- amorphous indium gallium zinc oxide with an atomic ratio of In:Ga:Zn = 2:1:1, In atom (bonded to 5 O; to 6 O without the defect; 2.55 Å from the defect) at an O vacancy (charge 0; the missing O was bonded to 3 In and 1 Zn; nearest metals Zn at 1.7 Å, In at 2.1 Å, In at 2.1 Å, In at 2.6 Å and In at 3.5 Å): HSE06 on r2SCAN geometries (remark: such values missed their lab check, which had only other elements; a learned potential made the glass) ¹¹⁵In quadrupole coupling C_Q (eQV_zz/h) 277 MHz
- amorphous indium gallium zinc oxide with an atomic ratio of In:Ga:Zn = 4:1:1, In atom (with a share of the trapped electrons; neighbours O at 2.10, 2.22, 2.28 and 2.31 Å; nearest metal Ga at 2.90 Å; 1.8 Å from the defect) at an O vacancy (charge 0; the missing O was bonded to 3 In and 1 Ga; nearest metals Ga at 1.5 Å, In at 1.8 Å, In at 2.3 Å, In at 2.8 Å and In at 3.8 Å): r2SCAN meta-GGA (remark: such values missed their lab check, which had only other elements; a learned potential made the glass) ¹¹⁵In quadrupole coupling C_Q (eQV_zz/h) -290 MHz, electric field gradient asymmetry parameter 0.59
- amorphous In-Ga-Zn oxide (In:Ga:Zn = 3:1:1), In atom (bonded to 5 O; 3.61 Å from the defect) at an O vacancy holding one H (charge +1; as H on metal; the missing O was bonded to 2 In, 1 Ga and 1 Zn; nearest metals Ga at 1.9 Å, In at 2.4 Å, In at 2.5 Å, Zn at 2.6 Å and In at 3.4 Å): HSE06 on r2SCAN geometries (remark: such values missed their lab check, which had only other elements; a learned potential made the glass) ¹¹⁵In quadrupole coupling C_Q (eQV_zz/h) 163 MHz
- amorphous InGaZnO4 of low density (5.53 g/cm³), In atom (bonded to 5 O; to 6 O without the defect; 2.62 Å from the defect) at an O vacancy (charge +2; the missing O was bonded to 2 In and 2 Ga; nearest metals In at 2.3 Å, Ga at 2.5 Å, In at 2.6 Å, Ga at 3.0 Å and Ga at 3.3 Å): LAK on r2SCAN geometries (remark: such values missed their lab check, which had only other elements; a learned potential made the glass) ¹¹⁵In quadrupole coupling C_Q (eQV_zz/h) 141 MHz
- indium gallium oxide (amorphous, 3 In per 1 Ga), In atom (bonded to 5 O at 2.08 to 2.24 Å), defect-free, quenched sample 3: HSE06 on r2SCAN geometries (remark: such values missed their lab check, which had only other elements; a learned potential made the glass) ¹¹⁵In quadrupole coupling C_Q (eQV_zz/h) -207 MHz
- amorphous In-Ga-Zn oxide (In:Ga:Zn = 10:1:1), In atom (bonded to 6 O; to 5 O without the defect; 2.89 Å from the defect) at interstitial H (charge +1; as a hydroxyl; nearest metals Ga at 2.4 Å, In at 2.6 Å, In at 2.9 Å, In at 3.1 Å and In at 3.3 Å): HSE06 on r2SCAN geometries (remark: such values missed their lab check, which had only other elements; a learned potential made the glass; includes a lasting rearrangement of the glass) ¹¹⁵In quadrupole coupling C_Q (eQV_zz/h) 83 MHz
- indium gallium oxide (amorphous, 1 In per 5 Ga), In atom (bonded to 6 O; 3.97 Å from the defect) at an O vacancy holding one H (charge +1; as H on metal; the missing O was bonded to 3 Ga; nearest metals Ga at 1.9 Å, Ga at 2.1 Å, Ga at 2.3 Å, In at 3.0 Å and Ga at 3.4 Å): LAK on r2SCAN geometries (remark: such values missed their lab check, which had only other elements; a learned potential made the glass) ¹¹⁵In quadrupole coupling C_Q (eQV_zz/h) -200 MHz
- In2O3 with an amorphous structure, In atom (bonded to 5 O; 2.86 Å from the defect) at interstitial H (charge +1; as a hydroxyl; nearest metals In at 2.5 Å, In at 2.5 Å, In at 2.6 Å, In at 2.7 Å and In at 2.8 Å): HSE06 on r2SCAN geometries (remark: such values missed their lab check, which had only other elements; a learned potential made the glass) ¹¹⁵In quadrupole coupling C_Q (eQV_zz/h) -253 MHz
- indium gallium oxide (amorphous, 1 In per 2 Ga), In atom (bonded to 6 O at 2.13 to 2.31 Å), defect-free, quenched sample 1: LAK on r2SCAN geometries (remark: such values missed their lab check, which had only other elements; a learned potential made the glass; the sign means little, as η is near 1) ¹¹⁵In quadrupole coupling C_Q (eQV_zz/h) 153 MHz
- indium gallium oxide (amorphous, 2 In per 1 Ga), In atom (bonded to 5 O; 2.64 Å from the defect) at interstitial H (charge -1; as a hydroxyl; nearest metals In at 2.5 Å, Ga at 2.5 Å, In at 2.6 Å, In at 2.6 Å and In at 2.9 Å): LAK on r2SCAN geometries (remark: such values missed their lab check, which had only other elements; a learned potential made the glass; it may ionize in a larger cell; metals trap two of the electrons, and in HSE06 such forms are almost never as stable as charge +1; includes a lasting rearrangement of the glass) ¹¹⁵In quadrupole coupling C_Q (eQV_zz/h) -122 MHz
- amorphous indium gallium zinc oxide with an atomic ratio of In:Ga:Zn = 3:2:1, In atom (bonded to 6 O; 3.08 Å from the defect) at interstitial H (charge -1; as H on metal; nearest metals Ga at 1.8 Å, In at 2.0 Å, Zn at 2.4 Å, In at 2.5 Å and Ga at 2.8 Å): HSE06 on r2SCAN geometries (remark: such values missed their lab check, which had only other elements; a learned potential made the glass; usually not the lowest form at this charge; includes a lasting rearrangement of the glass) ¹¹⁵In quadrupole coupling C_Q (eQV_zz/h) 182 MHz
- indium zinc oxide (amorphous, 1 In per 2 Zn), In atom (bonded to 6 O; 3.54 Å from the defect) at an O vacancy holding two H (charge +2; as one H on metal and a hydroxyl; the missing O was bonded to 2 In and 2 Zn; nearest metals Zn at 2.0 Å, In at 2.1 Å, In at 2.6 Å, Zn at 3.0 Å and Zn at 3.0 Å): r2SCAN meta-GGA (remark: such values missed their lab check, which had only other elements; a learned potential made the glass) ¹¹⁵In quadrupole coupling C_Q (eQV_zz/h) 110 MHz, electric field gradient asymmetry parameter 0.31
- amorphous indium gallium zinc oxide with an atomic ratio of In:Ga:Zn = 1:1:4, In atom (bonded to 6 O; 2.13 Å from the defect) at an O vacancy holding one H (charge -1; as H on metal; the missing O was bonded to 4 Zn; nearest metals Zn at 1.5 Å, Zn at 1.7 Å, In at 2.1 Å, Zn at 2.7 Å and Zn at 3.3 Å): LAK on r2SCAN geometries (remark: such values missed their lab check, which had only other elements; a learned potential made the glass; it may ionize in a larger cell; metals trap two of the electrons, and in HSE06 such forms are almost never as stable as charge +1) ¹¹⁵In quadrupole coupling C_Q (eQV_zz/h) 283 MHz
- amorphous indium gallium zinc oxide with an atomic ratio of In:Ga:Zn = 4:2:3, In atom (bonded to 6 O; to 5 O without the defect; 4.00 Å from the defect) at an O vacancy holding two H (charge 0; as two H on metals; the missing O was bonded to 3 In; nearest metals In at 2.0 Å, In at 2.2 Å, In at 2.3 Å, Ga at 3.0 Å and Zn at 3.1 Å): HSE06 on r2SCAN geometries (remark: such values missed their lab check, which had only other elements; a learned potential made the glass) ¹¹⁵In quadrupole coupling C_Q (eQV_zz/h) -298 MHz
- amorphous In-Ga-Zn oxide (In:Ga:Zn = 2:1:2), In atom (bonded to 5 O and 1 H; to 6 O without the defect; 1.81 Å from the defect) at interstitial H (charge -1; as H on metal; nearest metals Zn at 1.7 Å, In at 1.8 Å, In at 2.4 Å, In at 3.1 Å and Zn at 3.6 Å): LAK on r2SCAN geometries (remark: such values missed their lab check, which had only other elements; a learned potential made the glass; usually not the lowest form at this charge) ¹¹⁵In quadrupole coupling C_Q (eQV_zz/h) 169 MHz
- amorphous indium gallium zinc oxide with an atomic ratio of In:Ga:Zn = 5:1:6, In atom (with a share of the trapped electrons; neighbours O at 2.08, 2.16 and 2.19 Å; H at 2.24 Å; nearest metal Zn at 2.56 Å; 1.97 Å from the defect) at an O vacancy holding one H (charge -1; as H on metal; the missing O was bonded to 2 In and 2 Zn; nearest metals Zn at 1.8 Å, In at 2.0 Å, Zn at 2.3 Å, In at 2.7 Å and In at 3.7 Å): LAK on r2SCAN geometries (remark: such values missed their lab check, which had only other elements; a learned potential made the glass; it may ionize in a larger cell; metals trap two of the electrons, and in HSE06 such forms are almost never as stable as charge +1) ¹¹⁵In quadrupole coupling C_Q (eQV_zz/h) 255 MHz, electric field gradient asymmetry parameter 0.87
- indium zinc oxide (amorphous, 1 In per 1 Zn), In atom (bonded to 5 O at 2.13 to 2.31 Å), defect-free, quenched sample 3: r2SCAN meta-GGA (remark: such values missed their lab check, which had only other elements; a learned potential made the glass) ¹¹⁵In quadrupole coupling C_Q (eQV_zz/h) 137 MHz, electric field gradient asymmetry parameter 0.73
- amorphous indium gallium zinc oxide with an atomic ratio of In:Ga:Zn = 3:1:2, In atom (bonded to 5 O at 2.04 to 2.27 Å), defect-free, quenched sample 2: HSE06 on r2SCAN geometries (remark: such values missed their lab check, which had only other elements; a learned potential made the glass; the sign means little, as η is near 1) ¹¹⁵In quadrupole coupling C_Q (eQV_zz/h) 178 MHz
- indium zinc oxide (amorphous, 5 In per 1 Zn), In atom (bonded to 7 O; to 6 O without the defect; 3.97 Å from the defect) at an O vacancy holding two H (charge +2; as one H on metal and a hydroxyl; the missing O was bonded to 3 In; nearest metals In at 2.1 Å, In at 2.1 Å, In at 2.3 Å, In at 3.4 Å and In at 3.6 Å): HSE06 on r2SCAN geometries (remark: such values missed their lab check, which had only other elements; a learned potential made the glass; includes a lasting rearrangement of the glass) ¹¹⁵In quadrupole coupling C_Q (eQV_zz/h) 121 MHz
- indium zinc oxide (amorphous, 1 In per 3 Zn), In atom (bonded to 6 O; 3.25 Å from the defect) at interstitial H (charge +1; as a hydroxyl; nearest metals Zn at 2.4 Å, Zn at 2.5 Å, Zn at 2.5 Å, Zn at 2.5 Å and In at 2.6 Å): LAK on r2SCAN geometries (remark: such values missed their lab check, which had only other elements; a learned potential made the glass) ¹¹⁵In quadrupole coupling C_Q (eQV_zz/h) -240 MHz
- amorphous indium gallium zinc oxide with an atomic ratio of In:Ga:Zn = 5:1:3, In atom (bonded to 5 O; to 6 O without the defect; 2.38 Å from the defect) at an O vacancy (charge 0; the missing O was bonded to 3 In; nearest metals In at 2.0 Å, Zn at 2.2 Å, In at 2.4 Å, In at 2.5 Å and In at 2.9 Å): r2SCAN meta-GGA (remark: such values missed their lab check, which had only other elements; a learned potential made the glass; the structure isn't a minimum in HSE06; it may ionize in a larger cell) ¹¹⁵In quadrupole coupling C_Q (eQV_zz/h) 249 MHz, electric field gradient asymmetry parameter 0.37
- amorphous indium gallium zinc oxide with an atomic ratio of In:Ga:Zn = 1:2:1, In atom (bonded to 6 O; 3.84 Å from the defect) at an O vacancy holding one H (charge -1; as H on metal; the missing O was bonded to 1 In, 2 Ga and 1 Zn; nearest metals Ga at 1.8 Å, In at 2.0 Å, In at 2.2 Å, Zn at 2.5 Å and In at 3.2 Å): LAK on r2SCAN geometries (remark: such values missed their lab check, which had only other elements; a learned potential made the glass; the structure isn't a minimum in HSE06; metals trap two of the electrons, and in HSE06 such forms are almost never as stable as charge +1) ¹¹⁵In quadrupole coupling C_Q (eQV_zz/h) 124 MHz
- indium zinc oxide (amorphous, 2 In per 1 Zn), In atom (bonded to 6 O at 2.12 to 2.41 Å), defect-free, quenched sample 1: LAK on r2SCAN geometries (remark: such values missed their lab check, which had only other elements; a learned potential made the glass) ¹¹⁵In quadrupole coupling C_Q (eQV_zz/h) -192 MHz
- indium gallium oxide (amorphous, 1 In per 1 Ga), In atom (with a share of the trapped electrons; neighbours O at 2.14, 2.16 and 2.17 Å; nearest metal Ga at 2.67 Å; 3.5 Å from the defect) at interstitial H (charge -1; as a hydroxyl; nearest metals Ga at 2.4 Å, Ga at 2.5 Å, In at 2.7 Å, In at 2.7 Å and Ga at 2.7 Å): LAK on r2SCAN geometries (remark: such values missed their lab check, which had only other elements; a learned potential made the glass; metals trap two of the electrons, and in HSE06 such forms are almost never as stable as charge +1; includes a lasting rearrangement of the glass) ¹¹⁵In quadrupole coupling C_Q (eQV_zz/h) -423 MHz, electric field gradient asymmetry parameter 0.48